Simulation summary

Calculations on Fe5Ir3 intermetallic (R-3m, rhombohedral) with r²SCAN+rVV10 yield a density ρ of 13.57 g/cm^3, an energy above the convex hull of competing phases of 146 meV atom⁻¹, an atomisation energy per atom of 5.93 eV atom⁻¹ and a DOS at the Fermi level of 0.84 per eV per atom. Calculations on the barium titanium oxide Ba3TiO5 (I4/mcm, tetragonal) with r²SCAN0 yield a ΔHf of -3.20 eV atom⁻¹. With r2SCAN, we obtain for the (001) surface of barium rhodium oxide Ba3RhO5 (Immm, orthorhombic) a workfunction of 0.94 eV. Calculations on the magnesium nickel niobium oxide Mg2NiNb2O8 (C2/c, monoclinic) with r2SCAN yield a density ρ of 4.95 g/cm^3, an energy above the convex hull of competing phases of 29 meV atom⁻¹ and an atomisation energy per atom of 6.05 eV atom⁻¹. Calculations on the titanium tungsten nitride TiWN2 (P4/mmm, tetragonal) with r²SCAN, with independent particles yield an imaginary refractive index k of the film at 365 nm of 1.83 and an optical constant n of the film at a wavelength of 365 nm of 1.00. Calculations on BeCu2GeTe4(110) (I-4, tetragonal) with r²SCAN+rVV10 yield a γ_surf of 0.59 J/m^2. With r2SCAN, we obtain for GaAsO4 (P21/c) a lattice thermal conductivity along the a axis at room temperature from the Boltzmann transport equation with r2SCAN of 22.07 W m⁻¹ K⁻¹, a r2SCAN lattice thermal conductivity κL in the b direction at room temperature from the phonon Boltzmann equation of 19.89 W m⁻¹ K⁻¹, a κL,c(300 K) from DFT (r2SCAN) + phonon BTE of 23.65 W m⁻¹ K⁻¹, a thermal-conductivity-weighted median phonon mean free path at room temperature from r2SCAN BTE calculations of 48.1 nm, an average lattice thermal conductivity κL at room temperature without isotope scattering (Boltzmann transport equation, r2SCAN) of 23.31 W m⁻¹ K⁻¹ and a τ_4ph⁻¹/τ_tot⁻¹ for heat-carrying modes (r2SCAN-BTE, T = 300 K) of 3.9 %. With r2SCAN, we obtain for AsLiO6Te (P-31c, trigonal) a ΔHf of -1.39 eV atom⁻¹. Calculations on HgMgSSe(10-10) (P3m1, trigonal) with r²SCAN+rVV10 yield a γ_surf of 0.44 J/m^2. Calculations on Sr2Ca(PO4)2 (R-3m) with HSE06 yield a calculated minimum direct band gap of 7.53 eV, a density ρ of 4.15 g/cm^3 and an energy above the convex hull of competing phases of 19 meV atom⁻¹. Calculations on La2Rh4Zn3 intermetallic (Cmce, orthorhombic) with r2SCAN yield a ΔHf of -0.64 eV atom⁻¹. With r2SCAN, we obtain for Ge2Te3 (C2/c) a density ρ of 4.84 g/cm^3, an energy above the convex hull of competing phases of 4 meV atom⁻¹ and an atomisation energy per atom of 2.97 eV atom⁻¹. Calculations on Ba3Ge2P4 (P21/c, monoclinic) with r2SCAN yield an optical dielectric constant calculated with r2SCAN of 9.29. With HSE06, we obtain for CaGe4O9 (P321) a ΔHf of -1.92 eV atom⁻¹. Calculations on Hf3Se2 (P63/mmc) with vdW-DF-cx yield an atomic volume of 19.8 Å³ per atom. With r²SCAN+rVV10, we obtain for AsInSe (Cmc21, orthorhombic) a G-modulus of 7 GPa and an elastic modulus (E) of 19 GPa. Calculations on AsPdSe (P213, cubic) with Meep, on r²SCAN yield a polarization extinction ratio (PER) of the wire grid at 248 nm of 22.5 dB and a wire-grid polarizer transmittance at 248 nm of 44 %. With r²SCAN+rVV10, we obtain for La3Ga11 intermetallic (Immm, orthorhombic) a density ρ of 6.90 g/cm^3, an energy above the convex hull of competing phases of 29 meV atom⁻¹, an atomisation energy per atom of 3.86 eV atom⁻¹ and a DOS at the Fermi level of 0.27 per eV per atom. With AMSET without the carriers' screening of phonons (r²SCAN's bands fitted to HSE06's, with spin-orbit coupling), we obtain for PbSb2Te4 (R-3m) (temperature: 600, bands: hse06, carriers: holes, doping: 19) a relative contribution of polar optical phonons to hole scattering in the pure crystal at 600 K of 86 %, a hole POP scattering rate at 600 K (undoped crystal) of 75.2 per ps and a Seebeck coefficient calculated with AMSET at 600 K and a hole concentration of 10¹⁹ cm⁻³ of 250 uV/K. Calculations on SrPdAl4 (Pmma) with r2SCAN yield an atomic volume of 20.1 Å³ per atom. Calculations on AsGeIr (P21/c, monoclinic) with r2SCAN yield a density ρ of 11.03 g/cm^3, an energy above the convex hull of competing phases of 6 meV atom⁻¹, an atomisation energy per atom of 5.03 eV atom⁻¹ and a DOS at the Fermi level of 0.03 per eV per atom. Calculations on zinc blende aluminum arsenide with Boltzmann equation in r²SCAN yield a wave-like tunneling fraction of the lattice thermal conductivity at room temperature from the Boltzmann transport equation with r2SCAN of 0.32 %, an anisotropy factor κ_lat(max)/κ_lat(min) at room temperature from the BTE with the r2SCAN meta-GGA of 1.00, a lattice thermal conductivity along the least conductive direction at room temperature (r2SCAN) of 101.9 W m⁻¹ K⁻¹, an average frequency-normalised phonon linewidth at room temperature (Boltzmann transport, r2SCAN) of 0.28 % and an average κL at room temperature (BTE, r2SCAN) of 101.92 W m⁻¹ K⁻¹. When AlAs (F-43m) is measured, the thermal conductivity is 84 W/(m K) (bulk, approximate value). Calculations on O6Sb3Sr (R-3, rhombohedral) with r2SCAN yield an atomic volume of 15.1 Å³ per atom. With r2SCAN, we obtain for the platinum gallium arsenide Pt8Ga2As (P4/mmm, tetragonal) an atomic volume of 15.4 Å³ per atom.